{"formula": "K4OBr2", "sg": "I4/mmm", "case": "(100) surface, 10.2 Å film", "xc": "vdW-DF2", "IP [eV]": 3.19}
{"formula": "Al1 O6 Si2", "sg": "C222", "case": "Ga atom occupying an Al lattice site (Ga_{Al}), 1 of 4 replaced", "xc": "MACE-MPA-0 (machine-learned potential)", "ΔE_sub [eV]": 3.36}
{"formula": "F6 Sn1 Sr1", "sg": "Fm-3m", "xc": "SevenNet-l3i5 (machine-learned potential)", "VRH shear modulus G [GPa]": 16.14, "polycrystalline Young's modulus (Hill) [GPa]": 43.33, "stiffness matrix element C11 [GPa]": 117.8, "stiffness matrix element C12 [GPa]": 9.74, "stiffness matrix element C44 [GPa]": 4.92, "isotropic Poisson ratio (VRH)": 0.342}
{"formula": "MnZn2O3", "sg": "Cc", "case": "neutral H interstitial, 36-atom cell", "xc": "AK13", "remark": "doubtful", "total spin moment per cell [μB]": 0.038, "largest atomic spin magnetic moment [μB]": 4.501}
{"formula": "Au4 Ca3 Zn7", "sg": "P-1", "case": "neutral Au vacancy (V_{Au}) (5-fold site), 28-atom supercell", "xc": "r²SCAN", "density of states within about 0.4 eV of the Fermi energy [states/eV per atom]": 0.398}
{"formula": "Cu3Au-type Pt3In", "case": "Ta atom occupying an In lattice site (Ta_{In}), 1 of 8 replaced", "xc": "r²SCAN", "cell length a [angstrom]": 4.008, "⟨d_NN⟩ (dopant site, 12-fold coordination) [angstrom]": 2.778, "relative variation of the volume per atom [%]": -0.495}
{"formula": "Fe4 Si2 Y1", "sg": "P4_2/mnm", "case": "(100) facet, t_film = 3.5 Å", "xc": "r²SCAN", "remark": "doubtful", "vacuum work function [eV]": 4.56}
{"formula": "Cu1 Lu1 O6 Sc2", "sg": "P-1", "xc": "PBEsol", "formation energy per atom [eV per atom]": -2.79}
{"formula": "As1 S5 Sc1 Y5", "sg": "P1", "xc": "vdW-DF2", "density of states within about 0.4 eV of the Fermi energy [states/eV per atom]": 0.457}
{"formula": "Cs2 H2 Pd1", "sg": "I4/mmm", "case": "Sr atom occupying a Cs lattice site (Sr_{Cs}), 1 of 10 replaced", "xc": "r²SCAN", "ΔE_sub [eV]": -0.21}
{"formula": "ordered MgAs0.75P1.25", "sg": "P1", "xc": "PBEsol", "formation energy per atom [eV per atom]": -0.29}
{"formula": "Al1 Mn2 Si1", "sg": "P4/mmm", "case": "(110) facet, t_film = 8.1 Å", "xc": "r2SCAN+rVV10", "specific surface energy [J/m2]": 1.29}